Calculated properties

When hexagonal TaNb2N3 [P-62c, #190] is calculated with DFT-PBEsol, the calculated band gap is 0.00 eV.